DFT results

## amorphous boron-nitrogen-hydrogen (46 at.% B, 27 at.% N and 27 at.% H, 2.363 g/cc)
r²SCAN+rVV10 results
remark: a learned potential made the glass; the glass is under strong stress; this method failed its lab check; its conductivities tend to be low
harmonic (Allen-Feldman) thermal conductivity at 100 K: 0.417 W/mK
harmonic (Allen-Feldman) thermal conductivity at 150 K: 0.722 W/mK
harmonic (Allen-Feldman) thermal conductivity at 200 K: 1.00 W/mK
harmonic (Allen-Feldman) thermal conductivity at 250 K: 1.24 W/mK
harmonic (Allen-Feldman) thermal conductivity at 400 K: 1.74 W/mK
harmonic (Allen-Feldman) thermal conductivity at 500 K: 1.94 W/mK

## amorphous Si55Al34Mg11 oxide
r²SCAN+rVV10 results
remark: a learned potential made the glass; this method failed its lab check; its conductivities tend to be low
harmonic (Allen-Feldman) thermal conductivity at 600 K: 1.19 W/mK

## a-Hf0.61Ta0.17Zr0.17Pb0.05O2.04
r²SCAN+rVV10 results
remark: a learned potential made the glass; this method failed its lab check; its conductivities tend to be low
harmonic (Allen-Feldman) thermal conductivity at 600 K: 0.916 W/mK

## a-Hf0.62Nb0.23Sc0.1Zr0.05O2.06
r²SCAN+rVV10 results
remark: a learned potential made the glass; this method failed its lab check; its conductivities tend to be low
harmonic (Allen-Feldman) thermal conductivity at 100 K: 0.395 W/mK
harmonic (Allen-Feldman) thermal conductivity at 150 K: 0.556 W/mK
harmonic (Allen-Feldman) thermal conductivity at 200 K: 0.679 W/mK
harmonic (Allen-Feldman) thermal conductivity at 250 K: 0.770 W/mK
harmonic (Allen-Feldman) thermal conductivity at 400 K: 0.920 W/mK
harmonic (Allen-Feldman) thermal conductivity at 500 K: 0.967 W/mK

## a-Al0.6Sr0.4O1.3
r²SCAN+rVV10 results
remark: a learned potential made the glass; this method failed its lab check; its conductivities tend to be low
harmonic (Allen-Feldman) thermal conductivity at 600 K: 0.933 W/mK

## a-Sb0.37Se0.33Ge0.3
r²SCAN+rVV10 results
remark: a learned potential made the glass; this method failed its lab check; its conductivities tend to be low
harmonic (Allen-Feldman) thermal conductivity at 100 K: 0.154 W/mK
harmonic (Allen-Feldman) thermal conductivity at 150 K: 0.162 W/mK
harmonic (Allen-Feldman) thermal conductivity at 200 K: 0.165 W/mK
harmonic (Allen-Feldman) thermal conductivity at 250 K: 0.167 W/mK
harmonic (Allen-Feldman) thermal conductivity at 400 K: 0.168 W/mK
harmonic (Allen-Feldman) thermal conductivity at 500 K: 0.169 W/mK

## amorphous silicon yttrium aluminum oxynitride (Si0.85Y0.09Al0.06O1.023N0.601)
r²SCAN+rVV10 results
remark: a learned potential made the glass; this method failed its lab check; its conductivities tend to be low
harmonic (Allen-Feldman) thermal conductivity at 600 K: 1.25 W/mK

## a-B-C (20 at.% C, balance B, 1.972 g/cc)
r²SCAN+rVV10 results
remark: a learned potential made the glass; this method failed its lab check; its conductivities tend to be low
harmonic (Allen-Feldman) thermal conductivity at 100 K: 0.410 W/mK
harmonic (Allen-Feldman) thermal conductivity at 150 K: 0.712 W/mK
harmonic (Allen-Feldman) thermal conductivity at 200 K: 0.978 W/mK
harmonic (Allen-Feldman) thermal conductivity at 250 K: 1.19 W/mK
harmonic (Allen-Feldman) thermal conductivity at 400 K: 1.58 W/mK
harmonic (Allen-Feldman) thermal conductivity at 500 K: 1.71 W/mK